Calculated properties

formula, space group, system, theory, remark, result
zircon (ZrSiO₄), -, "F_O-Al_Si pair, charge -1, spin 1/2, about Cs symmetry, nucleus: O with 1 Si at 1.61 Å and 2 Zr at 2.19 to 2.21 Å, 2.21 Å from the atom with the most spin, mean of 2 alike", DFT-HSE06, -, "isotropic hyperfine interaction with the oxygen-17 nucleus 6.08 MHz; axial component of the ¹⁷O hyperfine tensor, (A∥ − A_iso)/2 -1.86 MHz; Voronoi spin population of the atom 0.041 electrons; PAW-sphere s spin population of the atom -0.001 electrons; PAW-sphere p spin population of the atom 0.002 electrons"
"Ru(0001), with a quarter layer of O in hcp hollows (2×2)", -, "Zn atom (in CH3Zn; bonded to C, and to 3 Ru of the surface) of reacted ZnMe2 (split into CH3Zn (on Ru) and CH3 (on Ru)), coverage 0.99 per nm²", r2SCAN+rVV10, other products may be lower, Zn–C bond length 1.93 Å; smallest r(Zn–Ru) to a substrate atom 2.62 Å; longest adsorbate–surface Zn–Ru bond 2.68 Å; z coordinate relative to the highest non-hydrogen atom of the slab without adsorbate 1.1 Å
titanium monosilicide, "Pnma, No. 62", "interstitial bromine (Brᵢ) diffusion, Br on the Si site with that atom kicked out in the ground state, along the fastest diffusion direction, [010], at 1 bar Br₂, assuming a dilute solution and no compound formation", RPBE + harmonic transition-state theory on rescaled r2SCAN geometries and vibrations, "not checked against measurements; the lowest interstitial has a host atom off its site, which may take a high barrier to reach; in the undisturbed crystal it would dissolve less, bind to vacancies more strongly and perhaps move faster; the small cell strains the interstitial, raising its energy; the small cell strains the saddle, raising its energy; one saddle of the network is mostly a move of host atoms, with an assumed prefactor; reaching this path from the most stable site may cost more", log₁₀[Φ/(atoms m⁻¹ s⁻¹)] at 100 °C -89.5; log₁₀[Φ/(atoms m⁻¹ s⁻¹)] at 400 °C -42.1; log₁₀[Φ/(atoms m⁻¹ s⁻¹)] at 800 °C -20.0
O₃* → O₂* + O* on Ni(111), -, -, r2SCAN+rVV10//rev-vdW-DF2, "the same calculation in rev-vdW-DF2 missed its lab check; it probably has a faster way to split; no saddle, as the path falls straight to the products; further bonds break past the saddle", "apparent barrier along the proposed path, referenced to the gas-phase reactant -3.63 eV"
Si(100)-2×1 fully terminated by H–Si–Si–H dimers, -, "reaction Si-H* + AlMeCl2 → Si-AlCl2* + CH4 (ligand exchange on a hydrogen-ended surface), calculated in a cell of 1.18 square nanometers", HSE06-D3(BJ)//r2SCAN+rVV10, not checked against measurements, activation energy from the adsorbed state 1.34 eV; energy of the transition state with respect to the infinitely separated reactants 0.54 eV; reverse energy barrier from the product state before desorption 1.54 eV; effective barrier with desorption included (largest climb from any state to a later one along the reaction path) 1.34 eV
precursor complex in the gas-phase ligand metathesis of TiH₃Br with AlH₃ giving TiH₄ and AlH₂Br, -, singlet state, ωB97M-V//ωB97X-D3(BJ), not checked against measurements, H − H(separated reactants) at 298 K -177.1 kJ mol⁻¹
amorphous In-Ga-Zn oxide (In:Ga:Zn = 1:3:6), -, "O atom (bonded to 1 Ga and 2 Zn at 1.87 to 2.01 Å), defect-free, quenched sample 5", r2SCAN with semicore states, such values missed their lab check; a learned potential made the glass, ¹⁷O quadrupole coupling constant (C_Q) -5.32 MHz
am-Ta₂O₅ with a surface OH concentration of 4.7 per nm², -, "surface Ta atom (bonded to 5 O, and to S of the adsorbate; 3.8 Å below the adsorbate-free surface's top heavy atom) beside intact adsorbed EtSH, areal coverage of 0.79 per square nanometer", r2SCAN ΔSCF on r2SCAN+rVV10 geometries, "its lab check passed, but had no case like this; one small patch, and a learned potential made the glass; the surface is metastable, as it has a lower form; its calibration, in a metal, may not carry over; less sure for a transition metal in a compound", BE(Ta 4f7/2) relative to E_vac of the surface prior to adsorption (single-line experimental calibration) 30.75 eV
"hydroxylated monoclinic HfO2(001), with 7.6 bridging OH per nm²", -, "surface O atom (bonded to 2 Hf, and to Hf of the adsorbate; level with the adsorbate-free surface's top heavy atom) beside reacted HfCp(NMe2)3 (turned into C11H24HfN3 (with H from the slab, on Hf and O)), coverage 0.95 per nm²", r2SCAN ΔSCF on r2SCAN+rVV10 geometries, "its lab check passed, but had no case like this; other products may be lower", "BE(O 1s) relative to E_vac of the surface prior to adsorption (single-line experimental calibration) 535.21 eV; ΔBE(O 1s) vs. the substrate peak -0.09 eV; O 1s XPS shift due to initial-state effects, measured from the substrate's own peak -0.02 eV; core-hole screening contribution to the O 1s BE shift relative to the substrate signal -0.07 eV"
elementary step CH₂NN* + * → CH₂* + N₂* on Pt(111), -, -, rev-vdW-DF2, -, C-N separation at the saddle point for the dissociating bond 2.02 Å; magnitude of the TS imaginary frequency with the slab atoms held fixed 336 cm⁻¹; net QTAIM charge on the adsorbate in the transition state -0.04 e; ZPE(TS) − ZPE(reactant state) -0.08 eV
β-phase Si₃N₄(0001) at coverages of 6.0 NH₂ nm⁻² and 6.0 NH nm⁻², -, "reaction N-SiH(NMe2)2* + NH2 → N-SiH(NMe2)(NMeCH2)* + NH3 (hydrogen abstraction by a radical; following N-H* + SiH(NMe2)3 → N-SiH(NMe2)2* + HNMe2; the grafted Si is bonded to one NH of the surface), calculated in a cell of 1.50 square nanometers", HSE06-D3(BJ)//r2SCAN+rVV10 with a CCSD(T) cluster correction, not checked against measurements; no other adsorption site was searched, pre-reaction adsorption energy (negative = energetically favorable) 0.06 eV
a-InGaZnO (In:Ga:Zn = 1:2:1), -, "Zn atom (bonded to 5 O; 3.04 Å from the defect) at an O vacancy holding one H (charge +1; as H on metal; the missing O was bonded to 1 In, 1 Ga and 1 Zn; nearest metals Ga at 1.8 Å, Zn at 2.3 Å, In at 2.6 Å, Ga at 3.2 Å and Zn at 3.3 Å)", DFT-r2SCAN, such values missed their lab check; a learned potential made the glass, C_Q (e²qQ/h) of ⁶⁷Zn 21.3 MHz; EFG asymmetry parameter η 0.59
titanium diboride, "P6/mmm, No. 191", "added Nb atom, on a Ti site, having kicked out the Ti atom", DFT-r2SCAN, -, Bader charge on Nb 1.44 e; local magnetic moment on Nb 0 μB; defect relaxation volume 22.4 Å^3; minimum Nb-B distance 2.40 Å; minimum Nb-Ti distance 3.06 Å
bare 4H-SiC(11-20), -, "recoil ejection of Si from the surface, Si atom 0.23 Å below the topmost atom, with 3 Si-C bonds to the surface, 14.0 eV recoil along the outward surface normal, 1.07 nm² cell, 0 K, single trajectory", r2SCAN molecular dynamics, -, ΔE_pot at 5.59 fs 1.40 eV; ΔE_pot at 11.55 fs 3.09 eV; ΔE_pot at 16.89 fs 4.12 eV; ΔE_pot at 23.88 fs 6.06 eV; ΔE_pot at 32.11 fs 8.27 eV; ΔE_pot at 42.21 fs 10.05 eV
L12 Al₃Sc Σ5 (310)[001] symmetric tilt boundary with Zn replacing Al, -, solute coverage 1.89 atoms/nm², DFT-r2SCAN, -, shortest Zn–Al interatomic distance 2.61 Å; shortest Zn–Sc interatomic distance 3.00 Å; solute-induced expansion normal to the boundary (relative to the clean boundary) -0.04 Å
Mg-containing Σ = 17 (530)[001] symmetrical tilt boundary in BCC Mo, -, solute coverage 1.15 atoms/nm², RPBE, the same calculation in r2SCAN missed its lab check, solute segregation energy from its most stable site in bulk Mo to the most favourable segregation site (negative for exothermic segregation) -0.32 eV
"fluorinated wurtzite ZnO(10-10), with 11.9 F per nm²", -, "surface F atom (bonded to 3 Zn; 1.3 Å below the adsorbate-free surface's top heavy atom) beside reacted MoF6 (split into F5MoO (with O from the slab, on Zn) and F (on Zn)), coverage 0.75 per nm²", HSE06 ΔSCF on r2SCAN+rVV10 geometries, "its lab check passed, but had no case like this; the surface is metastable, as it has a lower form; other products may be lower", BE(F 1s) relative to E_vac of the surface prior to adsorption (single-line experimental calibration) 691.44 eV
amorphous In-Ga-Zn oxide (In:Ga:Zn = 3:1:1), -, "O atom (bonded to 3 In and 1 Zn; 2.81 Å from the defect) at an O vacancy holding one H (charge -1; as H on metal; the missing O was bonded to 2 In and 2 Zn; nearest metals Zn at 1.9 Å, In at 2.2 Å, In at 2.3 Å, Zn at 2.3 Å and Zn at 3.0 Å)", DFT-r2SCAN, "such values missed their lab check; a learned potential made the glass; it may ionize in a larger cell; metals trap two of the electrons, and in HSE06 such forms are almost never as stable as charge +1", ¹⁷O quadrupole coupling constant (C_Q) 3.11 MHz; EFG asymmetry parameter η 0.48
S vacancy with added F near the interface of amorphous Al₂O₃ on monolayer MoS₂, -, "1L-MoS₂ side of interface 1, defect-interface separation 1.5 Å", HISS, one site in one model; a broken-symmetry spin state; not checked against measurements, "detachment energy of fluorine as a free atom, with the charge state staying at -1 3.51 eV"
gallium antimonide, "F4̄3m, No. 216", "uniaxial tension along [100] superimposed on a constant hydrostatic pressure of 4 GPa, other stress components relaxed, stress and strain relative to the hydrostatic state", DFT-r2SCAN, -, ΔH at tensile strain ε = 1% 0.6 meV per atom; ΔH at tensile strain ε = 2.5% 3.7 meV per atom; ΔH at tensile strain ε = 5% 14.8 meV per atom; ΔH at tensile strain ε = 7.5% 33.7 meV per atom; ΔH at tensile strain ε = 10% 60.2 meV per atom; ΔH at tensile strain ε = 12.5% 94.1 meV per atom
tantalum disilicide, "P6₂22, No. 180", interstitial hydrogen (Hᵢ) diffusion, RPBE on rescaled r2SCAN geometries, not checked against measurements, [001] migration barrier ΔE_mig without zero-point vibrational energy (ZPVE) 0.41 eV; activation energy for migration parallel to [001] including r2SCAN zero-point energy 0.40 eV
zinc-blende gallium arsenide, "F4̄3m, No. 216", "V_As-O_As pair, total spin moment of 0 μB in the 0 charge state and 1 μB in the -1 charge state", DFT-r2SCAN, "one charge is never the lowest (negative U); the same atoms are lower as another defect; such barriers missed their lab check, and real ones can be far lower", "classical electron trapping barrier from configuration-coordinate potential energy curves, defect charge 0 before capture 0.06 eV; Marcus electron-capture barrier, q = 0 0.06 eV; E_b (Marcus), hole capture, q = -1 0.30 eV"
reaction Rh(EtCp)(cod)* → Rh(cod)* + (EtCp)* on Rh(111) precovered with 5.7 NH per nm², -, "1.57 nm² cell, cod: 1,5-cyclooctadiene", rev-vdW-DF2, this method missed its lab check on clean surfaces' barriers; any barrier to entering the layer is left out; the saddle is mainly another motion than the bond's breaking, transition-state energy referenced to the vapour-phase reactant 0.24 eV
reaction Ti(cyclo[CCHCHCHCH])* → Ti* + cyclo[CCHCHCHCH]* on Al-terminated γ-TiAl(110) precovered with 15.3 Al per nm², -, 1.37 nm² of surface per periodic cell, r2SCAN+rVV10//rev-vdW-DF2, "the same calculation in rev-vdW-DF2 missed its lab check on clean surfaces' barriers; the surface itself rearranges; the layer rearranges into a higher form than its reference, and a lower one may exist; the barrier may be far too high, as the path may not begin at the reactant's lowest pose; the energy of spin polarization is rev-vdW-DF2's; only an estimate, as no saddle converged; the slab's lower magnetic state isn't used", activation barrier relative to the adsorbed reactant 2.18 eV
HOCl + GeH(OH)(SiH₃)₂ reaction yielding HCl + GeH(OH)(SiH₃)(OSiH₃) in water, -, "un-ionized molecules at 1 M in pure water, without explicit solvation", ωB97M-V/SMD//B3LYP-D4, checked against only a few measurements, Gibbs free energy of reaction at 25 °C -362.3 kJ mol⁻¹; change in electronic energy on reaction -367.7 kJ mol⁻¹
ordered Hf₀.₅Zr₀.₅O₂, "Pc, No. 7", "Ta_Hf-La_Hf pair, polar orthorhombic phase, Hf and Zr in alternate (001) planes, charge -1, spin 1/2, about C1 symmetry, nucleus: Ta with 7 O at 1.97 to 2.32 Å, part of the defect and with the most spin", DFT-HSE06, -, Voronoi spin population of the atom 0.676 electrons; PAW-sphere s spin population of the atom 0.084 electrons; PAW-sphere p spin population of the atom 0.001 electrons; N_d↑ − N_d↓ in the atom's PAW sphere 0.669 electrons; f-orbital spin population in the atom's PAW sphere 0.001 electrons
amorphous In-Ga-Zn oxide (In:Ga:Zn = 4:2:3), -, "In atom (with a share of the trapped electrons; neighbours O at 2.14, 2.22, 2.27 and 2.36 Å; nearest metal In at 2.84 Å; 1.84 Å from the defect) at an O vacancy holding one H (charge -1; as H on metal; the missing O was bonded to 2 In and 1 Ga; nearest metals In at 1.8 Å, In at 1.8 Å, Ga at 2.1 Å, In at 3.1 Å and Ga at 3.2 Å)", LAK on r2SCAN geometries, "such values missed their lab check, which had only other elements; a learned potential made the glass; it may ionize in a larger cell; metals trap two of the electrons, and in HSE06 such forms are almost never as stable as charge +1; the sign means little, as η is near 1", C_Q(¹¹⁵In) 210 MHz; EFG asymmetry parameter η 0.97
amorphous In-Ga-Zn oxide (In:Ga:Zn = 1:1:2), -, "12 O atoms (those within 4 Å of the defect) at an O vacancy (charge 0; the missing O was bonded to 2 In and 2 Zn; nearest metals Zn at 1.6 Å, In at 1.9 Å, In at 2.4 Å, Zn at 2.6 Å and Ga at 3.3 Å)", DFT-r2SCAN, not checked against measurements; a learned potential made the glass, mean initial-state chemical shift in O 1s binding energy with respect to the same sites in the defect-free host 0.02 eV
diffusion of the pair of substitutional B and a vacancy on Si sites along the Σ5 (310)[001] symmetric tilt grain boundary in fluorite CoSi2, -, -, DFT-r2SCAN, not checked against measurements, segregation energy relative to the same defect in bulk CoSi₂ (negative = favourable) -2.71 eV
OH⁻-induced Si-O bond cleavage of the Si(C₆H₅)(OH)₂-OSiH₃ cluster (low-k film or silane monolayer model) in aqueous solution, -, "3 additional explicit water molecules, 1 M etchant, associative mechanism", r2SCAN-D4/SMD//B3LYP-D4, this method missed its lab check, "effective activation Gibbs energy at 25 °C (maximum rise above the lowest preceding minimum, reactants included) 47.5 kJ mol⁻¹; log10 of the reaction rate per bond in 1/s from the Eyring equation at 25 °C with 1 M etchant 4.5"
"gallium zinc oxide (amorphous, 1 Ga per 5 Zn)", -, hydroxyl's O at interstitial H (charge -1; with two electrons trapped on metals), r2SCAN ΔSCF, a learned potential made the glass; some sites may ionize in a larger cell; most sites include a lasting rearrangement of the glass; most sites are probably less stable than at charge +1, 1σ of the O 1s CLS (N = 30 sites) 0.43 eV
Ta(CH₃)Cl₂(ads) on nitrogen-terminated ε-TaN(101̄1), -, -, RPBE//rev-vdW-DF2, the same calculation in rev-vdW-DF2 missed its lab check, "formation energy ΔE_f with respect to solid tantalum and gaseous CH₄, HCl and H₂ -2.52 eV"